Task: estimate the HSE06+D3 result for a freestanding sheet of CuTeSeCl [P2_1/c] (3 monolayers).
Answer: cleavage energy E_cl 0.30 J/m²

Task: estimate the rVV10 result for TaWMo2Se8 [Cm].
Answer: D(E) averaged from about 0.4 eV below to about 0.4 eV above E_F 0.351 states/eV per atom

Task: estimate the r2SCAN result for a Co2CuAl3(110) slab [P4/mmm] (film thickness 4.0 Å).
Answer: D(E) averaged from about 0.2 eV below to about 0.2 eV above E_F 0.475 states/eV per atom and maximum atom-resolved spin moment 1.299 μB

Task: estimate the HSE06 result for a (001) film of HfVO4 (about 10 Å thick ({110} on the underlying tetragonal axes)) (remark: doubtful).
Answer: electron affinity 7.55 eV

Task: estimate the r2SCAN result for Fe5Co6In [C2/m].
Answer: net magnetic moment μ 2.08 μB/atom

Task: estimate the r2SCAN result for MoSn5 [I4/mcm].
Answer: cell parameter a 7.181 Å, lattice constant c 11.05 Å, ρ 8.036 g/cm³, average nearest-neighbor distance 2.907 Å and minimum distance between any two atoms 2.763 Å

Q: What does optB88-vdW give for a neutral vacant La site (site 1 of 2) in La3ZnO6 [Cmc2_1] (40-atom supercell)?
A: The D(E) averaged from about 0.4 eV below to about 0.4 eV above E_F is 0.902 states/eV per atom.

Q: What does PBEsol give for a neutral vacant Cl site (5-fold site) in FrCuCl3 [C2/c] (30-atom supercell)?
A: The net spin magnetisation per cell is 5 μB and the maximum atom-resolved spin moment is 0.498 μB.

Q: What does HSE06 give for an ordered HgSe0.5Te0.5(110) slab [Pmn2_1] (film thickness 4.0 Å)?
A: The electron affinity is 3.38 eV.

Task: estimate the r2SCAN result for a (100) surface slab of Sr2Pd2Bi3 (thickness: approx. 11 Å, indexing: ordered cell, substitution: Sb for outermost Bi).
Answer: calculated band gap 0.00 eV

Task: estimate the HSE12 result for an In2CoNiSb2(11-20) slab [R3m] (film thickness 4.3 Å).
Answer: calculated band gap 0.00 eV

Task: estimate the PBEsol result for Si substituting for Al (site 2 of 2) in In2AlP3 [Pm] (1 in 4).
Answer: calculated largest eigenvalue gap in the neighborhood of the Fermi level 0.717 eV and calculated energy of the lowest unoccupied state relative to the highest occupied state 0.000 eV